| formula | space group | system | method | change in net magnetisation [μ_B] |
|---|---|---|---|---|
| Ba₂FeWO₆ | R3̄m, rhombohedral | neutral vacant Ba site, site 6c at 0 0 0.13, Ba-rich | r2SCAN+U | 0.0 |